Simulation summary

compound  system  theory  remark  result
thermal ALD of Rh on Rh(111) from Rh(EtCp)(chd), then H2  doses: 10 Pa for 2 s then 100 Pa for 10 s, with 5 s purges, chd: 1,3-cyclohexadiene  a mean-field microkinetic model on r2SCAN+rVV10//rev-vdW-DF2 (worse than guessing on published processes)  this model missed its lab check; the model has no sink for the precursor's carbon, so any that stays limits growth; the slab's lower magnetic state isn't used  T_low of the atomic layer deposition window, scanned from 50 to 400 °C 300 °C
thermal Ru ALD on Ru(0001) with Ru(cod)(CO)3 as the precursor and then N2H4 as the co-reactant  doses: 10 Pa for 2 s then 100 Pa for 10 s, with 5 s purges, cod: 1,5-cyclooctadiene  a mean-field microkinetic model on optB88-vdW//rev-vdW-DF2 (worse than guessing on published processes)  this model missed its lab check; the model has no sink for the precursor's carbon, so any that stays limits growth; near this end, the cycles swing, perhaps falsely, and their mean is taken  T_low of the atomic layer deposition window, scanned from 50 to 400 °C 375 °C
thermal atomic layer deposition of Ir on Ir(211) from Ir(CH2CHCH2)3 and O2, with Ir(CH2CHCH2)3 dosed first  doses: 10 Pa for 2 s then 100 Pa for 10 s, with 5 s purges  a mean-field microkinetic model on rev-vdW-DF2 (worse than guessing on published processes)  this model missed its lab check; every site acts as a step edge in the model; the precursor already loosens a ligand as it lands; the model has no sink for the precursor's carbon, so any that stays limits growth; rests on which adsorbates are assumed to crowd each other; the precursor may go on decomposing, so the real window may end far lower; the film may be impure; near this end, growth that counts as self-limited may still rise with the dose; near this end, the cycles swing, perhaps falsely, and their mean is taken  T_low of the atomic layer deposition window, scanned from 50 to 400 °C 275 °C
thermal ALD of Mo on Mo(110) from MoF5, then Si2H6  doses: 10 Pa for 2 s then 100 Pa for 10 s, with 5 s purges  a mean-field microkinetic model on rev-vdW-DF2 (worse than guessing on published processes)  this model missed its lab check; some by-products' volatility is assumed; the film may be impure; by-products leave only because the model's crowding weakens their binding  T_low of the atomic layer deposition window, scanned from 50 to 400 °C 75 °C; atomic layer deposition window, upper temperature (scanned 50–400 °C) 400 °C